According to DFT (LDA), GaAl5N5P (space group P3m1, No. 156) has an a-axis lattice constant of 3.185 Å and a lattice constant c of 15.78 Å. According to rev-vdW-DF2, arsenic replacing selenium (AsSe) in WMoSe2Te2 (space group P-6m2, No. 187) (1 in 8) has an a-axis lattice constant of 3.431 Å, a lattice constant c of 13.29 Å, an average of the 3 shortest interatomic distances from the doping site of 2.559 Å and a change in average atomic volume of -1.166 %. Measurements on Zr0.5Ti0.5O2 (orthorhombic, Pbcn) find a density of 5.15 g/cm³ (theoretical density from unit cell). At the DFT-PBEsol level, ordered Zr0.5Ti0.5O2 (space group P2/c, No. 13) shows an a-axis lattice constant of 5.473 Å, a b-axis length of 5.490 Å, a lattice constant c of 5.755 Å, a crystal density of 4.411 g/cm^3, a mean nearest-neighbour distance of 1.945 Å and a conventional unit cell angle β of 117.8 deg. At the DFT-r2SCAN level, LiH2OBr (space group Cmcm, No. 63) shows a computed largest spacing between adjacent energy levels near the Fermi level of 5.165 eV and a computed energy gap between occupied and unoccupied states of 5.165 eV. In the lab, MgO (phase not stated) shows a band gap of 7.8 eV (bulk value, approximate). At the DFT-HSE06 level, h-MgO (space group P63/mmc) shows a computed energy gap of 4.87 eV. At the DFT-PBE level, TiPtCuAl3(010) (space group Amm2, No. 38) (7.4 Å film) shows a work function Φ of 4.04 eV. At the DFT-r2SCAN level, Mo2CoS4(001) (space group C2/m, No. 12) (10.8 Å film) shows an electronic density of states near the Fermi level (within about 0.2 eV) of 0.717 states/eV per atom. According to DFT-PBE, PtCuAl3(11-20) (space group P3m1, No. 156) (6.4 Å film) has a work function Φ of 4.57 eV.